Simulation summary

Ge7Si (#156), +0.5% isotropic strain within the (0001) plane by GFN1-xTB (tight binding) → energy relative to the unstrained cell 0.529 meV/atom, mean in-plane stress, positive in tension 0.702 GPa
SnSe2, two-dimensional structure, in-plane uniaxial ε = +1.2%, ⊥ shortest lattice translation by WC → energy relative to the unstrained cell 0.997 meV/atom, uniaxial stress, positive in tension 0.712 N/m
ScAlIn2O6 (#146), +2.4% equibiaxial strain in (10-10), other strain components zero by PET-OMAD-S (machine-learned potential) → energy relative to the unstrained cell 15.15 meV/atom, mean in-plane stress, positive in tension 8.496 GPa
La7Co3 (#186) by MACE-MPA-0 (machine-learned potential) → elastic constant C44 14.30 GPa, Poisson's ratio (Hill average) 0.343, longitudinal speed of sound in a polycrystal 3.011 km/s, transverse speed of sound in a polycrystal 1.471 km/s, elastic Debye temperature 162.3 K